CuLi2Sb (space group F-43m, cubic) by DFT-r2SCAN => frequency of the highest phonon mode 412 cm⁻¹, highest Γ-point LO phonon wavenumber 362 cm⁻¹, average phonon frequency 206 cm⁻¹, equivalent Debye temperature for the first phonon frequency moment 396 K, largest frequency gap in the phonon band structure 74 cm⁻¹, energy of zero-point lattice vibrations 38.4 meV per atom
MgO4Ti2 (space group I4_1/a, tetragonal) by r²SCAN+U => frequency of the highest phonon mode 713 cm⁻¹, highest Γ-point LO phonon wavenumber 713 cm⁻¹, average phonon frequency 383 cm⁻¹, equivalent Debye temperature for the first phonon frequency moment 734 K, largest frequency gap in the phonon band structure 8 cm⁻¹, energy of zero-point lattice vibrations 71.2 meV per atom
Na2NiO2 (space group Cmc2_1, orthorhombic) by r²SCAN+U => frequency of the highest phonon mode 678 cm⁻¹, highest Γ-point LO phonon wavenumber 678 cm⁻¹, average phonon frequency 313 cm⁻¹, equivalent Debye temperature for the first phonon frequency moment 601 K, largest frequency gap in the phonon band structure 59 cm⁻¹, energy of zero-point lattice vibrations 58.3 meV per atom
Sr3CoInO6 (space group R-3c) by r²SCAN+U => frequency of the highest phonon mode 596 cm⁻¹, highest Γ-point LO phonon wavenumber 596 cm⁻¹, average phonon frequency 306 cm⁻¹, equivalent Debye temperature for the first phonon frequency moment 588 K, largest frequency gap in the phonon band structure 10 cm⁻¹, energy of zero-point lattice vibrations 57.0 meV per atom
Ca3O6U (space group P2_1/c, monoclinic) by DFT-r2SCAN => frequency of the highest phonon mode 727 cm⁻¹, average phonon frequency 302 cm⁻¹, equivalent Debye temperature for the first phonon frequency moment 580 K, largest frequency gap in the phonon band structure 23 cm⁻¹, energy of zero-point lattice vibrations 56.2 meV per atom, heat capacity per unit mass at constant volume and 298 K 0.450 J/g·K
As2Cu3O8 (space group P-1, triclinic) by DFT-r2SCAN => frequency of the highest phonon mode 912 cm⁻¹, highest Γ-point LO phonon wavenumber 912 cm⁻¹, average phonon frequency 385 cm⁻¹, equivalent Debye temperature for the first phonon frequency moment 739 K, largest frequency gap in the phonon band structure 96 cm⁻¹, energy of zero-point lattice vibrations 71.7 meV per atom
C4H4Li2O6 (space group Cc, monoclinic) by r²SCAN+rVV10 => frequency of the highest phonon mode 3181 cm⁻¹, highest Γ-point LO phonon wavenumber 3180 cm⁻¹, average phonon frequency 906 cm⁻¹, equivalent Debye temperature for the first phonon frequency moment 1738 K, largest frequency gap in the phonon band structure 1335 cm⁻¹, energy of zero-point lattice vibrations 168.5 meV per atom
C12H16CoN2O8 (space group Imm2) by r²SCAN+rVV10 => frequency of the highest phonon mode 3415 cm⁻¹, highest Γ-point LO phonon wavenumber 3407 cm⁻¹
AgScO2 (space group P63/mmc) by DFT-r2SCAN => frequency of the highest phonon mode 689 cm⁻¹, highest Γ-point LO phonon wavenumber 689 cm⁻¹, average phonon frequency 313 cm⁻¹, equivalent Debye temperature for the first phonon frequency moment 601 K, largest frequency gap in the phonon band structure 0 cm⁻¹, energy of zero-point lattice vibrations 58.2 meV per atom
Ge2O7ScY (space group C2, monoclinic) by DFT-r2SCAN => frequency of the highest phonon mode 945 cm⁻¹, highest Γ-point LO phonon wavenumber 945 cm⁻¹, average phonon frequency 390 cm⁻¹, equivalent Debye temperature for the first phonon frequency moment 748 K, largest frequency gap in the phonon band structure 98 cm⁻¹, energy of zero-point lattice vibrations 72.5 meV per atom
B2 CuSc by DFT-r2SCAN => frequency of the highest phonon mode 247 cm⁻¹, average phonon frequency 146 cm⁻¹, equivalent Debye temperature for the first phonon frequency moment 280 K, largest frequency gap in the phonon band structure 0 cm⁻¹, energy of zero-point lattice vibrations 27.2 meV per atom, heat capacity per unit mass at constant volume and 298 K 0.438 J/g·K
BaNbVO6 (space group P3) by DFT-r2SCAN => frequency of the highest phonon mode 836 cm⁻¹, highest Γ-point LO phonon wavenumber 836 cm⁻¹, average phonon frequency 364 cm⁻¹, equivalent Debye temperature for the first phonon frequency moment 699 K, largest frequency gap in the phonon band structure 21 cm⁻¹, energy of zero-point lattice vibrations 67.8 meV per atom
CrGa2NiO6 (space group C2/c, monoclinic) by r²SCAN+U (remark: may be too low, without LO-TO splitting) => frequency of the highest phonon mode 752 cm⁻¹
AlCs6Sb3 (space group P2_1/m, monoclinic) by r²SCAN+rVV10 => frequency of the highest phonon mode 328 cm⁻¹, highest Γ-point LO phonon wavenumber 328 cm⁻¹, average phonon frequency 80 cm⁻¹, equivalent Debye temperature for the first phonon frequency moment 154 K, largest frequency gap in the phonon band structure 108 cm⁻¹, energy of zero-point lattice vibrations 14.9 meV per atom
BDy3O9W (space group P6_3, hexagonal) by DFT-r2SCAN => frequency of the highest phonon mode 1384 cm⁻¹, highest Γ-point LO phonon wavenumber 1384 cm⁻¹, average phonon frequency 412 cm⁻¹, equivalent Debye temperature for the first phonon frequency moment 790 K, largest frequency gap in the phonon band structure 325 cm⁻¹, energy of zero-point lattice vibrations 76.6 meV per atom
AgIn5Se8 (space group P-42m) by r²SCAN+rVV10 => frequency of the highest phonon mode 239 cm⁻¹, highest Γ-point LO phonon wavenumber 237 cm⁻¹, average phonon frequency 131 cm⁻¹, equivalent Debye temperature for the first phonon frequency moment 251 K, largest frequency gap in the phonon band structure 10 cm⁻¹, energy of zero-point lattice vibrations 24.3 meV per atom
CoGaO4Rh (space group P4_122, tetragonal) by r²SCAN+U => frequency of the highest phonon mode 662 cm⁻¹, average phonon frequency 382 cm⁻¹, equivalent Debye temperature for the first phonon frequency moment 732 K, largest frequency gap in the phonon band structure 0 cm⁻¹, energy of zero-point lattice vibrations 71.0 meV per atom, heat capacity per unit mass at constant volume and 298 K 0.439 J/g·K
In2(C2O4)(SeO3)2·4H2O (space group P-1, triclinic) by r²SCAN+rVV10 => frequency of the highest phonon mode 3723 cm⁻¹, highest Γ-point LO phonon wavenumber 3723 cm⁻¹, average phonon frequency 796 cm⁻¹, equivalent Debye temperature for the first phonon frequency moment 1526 K, largest frequency gap in the phonon band structure 1298 cm⁻¹, energy of zero-point lattice vibrations 148.0 meV per atom
Ba2O3Sr (space group Fddd, orthorhombic) by DFT-r2SCAN => frequency of the highest phonon mode 437 cm⁻¹, highest Γ-point LO phonon wavenumber 437 cm⁻¹, average phonon frequency 179 cm⁻¹, equivalent Debye temperature for the first phonon frequency moment 343 K, largest frequency gap in the phonon band structure 0 cm⁻¹, energy of zero-point lattice vibrations 33.2 meV per atom
Al2Te5 (space group I4/m, tetragonal) by r²SCAN+rVV10 => frequency of the highest phonon mode 373 cm⁻¹, average phonon frequency 147 cm⁻¹, equivalent Debye temperature for the first phonon frequency moment 283 K, largest frequency gap in the phonon band structure 108 cm⁻¹, energy of zero-point lattice vibrations 27.4 meV per atom, heat capacity per unit mass at constant volume and 298 K 0.238 J/g·K
Zr3CN2 (space group Immm) by DFT-r2SCAN => frequency of the highest phonon mode 609 cm⁻¹, average phonon frequency 345 cm⁻¹, equivalent Debye temperature for the first phonon frequency moment 663 K, largest frequency gap in the phonon band structure 154 cm⁻¹, energy of zero-point lattice vibrations 64.2 meV per atom, heat capacity per unit mass at constant volume and 298 K 0.372 J/g·K
O24P6Sb3V (space group P1, triclinic) by r²SCAN+U => frequency of the highest phonon mode 1313 cm⁻¹, highest Γ-point LO phonon wavenumber 1311 cm⁻¹, average phonon frequency 513 cm⁻¹, equivalent Debye temperature for the first phonon frequency moment 984 K, largest frequency gap in the phonon band structure 281 cm⁻¹, energy of zero-point lattice vibrations 95.4 meV per atom
H7Na3Os (space group P4_2/mnm, tetragonal) by DFT-r2SCAN => frequency of the highest phonon mode 2188 cm⁻¹, average phonon frequency 762 cm⁻¹, equivalent Debye temperature for the first phonon frequency moment 1462 K, largest frequency gap in the phonon band structure 437 cm⁻¹, energy of zero-point lattice vibrations 141.7 meV per atom, heat capacity per unit mass at constant volume and 298 K 0.546 J/g·K
CdS2Zn (space group I-42d, tetragonal) by DFT-r2SCAN => frequency of the highest phonon mode 331 cm⁻¹, highest Γ-point LO phonon wavenumber 331 cm⁻¹, average phonon frequency 193 cm⁻¹, equivalent Debye temperature for the first phonon frequency moment 369 K, largest frequency gap in the phonon band structure 60 cm⁻¹, energy of zero-point lattice vibrations 35.8 meV per atom
AlC2LiN4 (space group Pbcn, orthorhombic) by DFT-r2SCAN => frequency of the highest phonon mode 2315 cm⁻¹, average phonon frequency 620 cm⁻¹, equivalent Debye temperature for the first phonon frequency moment 1190 K, largest frequency gap in the phonon band structure 707 cm⁻¹, energy of zero-point lattice vibrations 115.3 meV per atom, heat capacity per unit mass at constant volume and 298 K 1.09 J/g·K
CuBS2 (space group I-42d) by DFT-r2SCAN => frequency of the highest phonon mode 703 cm⁻¹, highest Γ-point LO phonon wavenumber 683 cm⁻¹, average phonon frequency 340 cm⁻¹, equivalent Debye temperature for the first phonon frequency moment 653 K, largest frequency gap in the phonon band structure 122 cm⁻¹, energy of zero-point lattice vibrations 63.3 meV per atom
Mo3Se6Te2W (space group P-6m2, hexagonal) by r²SCAN+rVV10 => frequency of the highest phonon mode 349 cm⁻¹, average phonon frequency 188 cm⁻¹, equivalent Debye temperature for the first phonon frequency moment 360 K, largest frequency gap in the phonon band structure 0 cm⁻¹, energy of zero-point lattice vibrations 34.9 meV per atom, heat capacity per unit mass at constant volume and 298 K 0.231 J/g·K
BaAuSn3 (space group I4mm) by DFT-r2SCAN => frequency of the highest phonon mode 161 cm⁻¹, average phonon frequency 91 cm⁻¹, equivalent Debye temperature for the first phonon frequency moment 175 K, largest frequency gap in the phonon band structure 0 cm⁻¹, energy of zero-point lattice vibrations 17.0 meV per atom, heat capacity per unit mass at constant volume and 298 K 0.177 J/g·K
CrB-type GeSr by DFT-r2SCAN => frequency of the highest phonon mode 193 cm⁻¹, average phonon frequency 119 cm⁻¹, equivalent Debye temperature for the first phonon frequency moment 228 K, largest frequency gap in the phonon band structure 18 cm⁻¹, energy of zero-point lattice vibrations 22.1 meV per atom, heat capacity per unit mass at constant volume and 298 K 0.302 J/g·K
F6FeSn (space group P-1, triclinic) by r²SCAN+U => frequency of the highest phonon mode 635 cm⁻¹, highest Γ-point LO phonon wavenumber 635 cm⁻¹, average phonon frequency 276 cm⁻¹, equivalent Debye temperature for the first phonon frequency moment 529 K, largest frequency gap in the phonon band structure 0 cm⁻¹, energy of zero-point lattice vibrations 51.3 meV per atom
CaO2Zn (space group Pna2_1, orthorhombic) by DFT-r2SCAN => frequency of the highest phonon mode 614 cm⁻¹, highest Γ-point LO phonon wavenumber 614 cm⁻¹, average phonon frequency 302 cm⁻¹, equivalent Debye temperature for the first phonon frequency moment 579 K, largest frequency gap in the phonon band structure 15 cm⁻¹, energy of zero-point lattice vibrations 56.2 meV per atom
GaMoO4 (space group I4_1md, tetragonal) by r²SCAN+U => frequency of the highest phonon mode 843 cm⁻¹, average phonon frequency 394 cm⁻¹, equivalent Debye temperature for the first phonon frequency moment 755 K, largest frequency gap in the phonon band structure 0 cm⁻¹, energy of zero-point lattice vibrations 73.2 meV per atom, heat capacity per unit mass at constant volume and 298 K 0.478 J/g·K